DFT results

Compound & Space group & Method & Result \\
\hline
Cs$_{2}$Se$_{2}$ & Pbam, No. 55 & r2SCAN + SOC & spin splitting of the valence band 0.00 meV; linear-in-k valence-band spin-splitting parameter 0.00 eV Å; conduction band spin-splitting energy 0.00 meV; SOC-induced spin-splitting parameter α (conduction band) 0.00 eV Å \\
Nb6Ru2Al & C2/m & DFT-r2SCAN & CIE L* 83; CIE 1976 a* coordinate 0.00; b* value 4; CIELAB chroma C* 4 \\
CaGd4ON4 & I4/m & DFT-HSE06 & calculated energy band gap 0.7 eV \\
CaF$_{2}$SbSr & I4mm, No. 107 & DFT-r2SCAN & strontium electric field gradient (V$_{zz}$) -2.23 ×10²¹ V/m²; asymmetry parameter η of the Sr EFG tensor 0.00; absolute value of the nuclear quadrupole coupling constant of strontium 16.4 MHz; highest NQR transition frequency for Sr 2.74 MHz; calcium electric field gradient (V$_{zz}$) 0.54 ×10²¹ V/m²; asymmetry parameter η of the Ca EFG tensor 0.00 \\
CaF$_{6}$MgMn & P$\bar{3}$1c, No. 163 & r2SCAN+U shifted to the HSE06 gap & ordinary refractive index at 589 nm 1.46; refractive index along the c axis at 589 nm 1.44 \\
N$_{3}$NbZr$_{3}$ & Cmcm, No. 63 & DFT-r2SCAN & absorptive part of the interband relative permittivity at 0.5 eV 49; absorptive part of the interband relative permittivity at 0.75 eV 36; absorptive part of the interband relative permittivity at 1 eV 28; absorptive part of the interband relative permittivity at 1.25 eV 27; absorptive part of the interband relative permittivity at 1.5 eV 20; absorptive part of the interband relative permittivity at 2 eV 17 \\
Bi$_{2}$CoHf$_{2}$Rh & Pm, No. 6 & DFT-r2SCAN & atomic volume 21 Å³ per atom \\
NaCuHfS3 & P21/m & r2SCAN + SOC & spin splitting of the valence band 0.00 meV; linear-in-k valence-band spin-splitting parameter 0.00 eV Å; conduction band spin-splitting energy 0.00 meV; SOC-induced spin-splitting parameter α (conduction band) 0.00 eV Å \\
Ge$_{2}$MgRu$_{2}$Sr & P4mm, No. 99 & DFT-r2SCAN & wavelength of the reflectance dip 410 nm; dip reflectivity R$_{dip}$ 35 % \\
BaF$_{6}$Rb & Pm$\bar{3}$, No. 200 & r2SCAN shifted to the HSE06 gap & refractive index n (λ → ∞) 1.57; high-frequency relative permittivity 2.48; RI at 589 nm 1.61; Abbe's number 23; photon energy hν at the 1 per micron onset of direct absorption 4.45 eV; calculated absorption onset energy minus bandgap 0.04 eV \\
Cr$_{2}$FePd$_{9}$ & P4/mmm, No. 123 & DFT-r2SCAN & magnetic moment per atom 0.0 μB/atom \\
C$_{14}$H$_{17}$NO$_{5}$ & P2$_{1}$, No. 4 & r2SCAN+rVV10 & atomic volume 9 Å³ per atom \\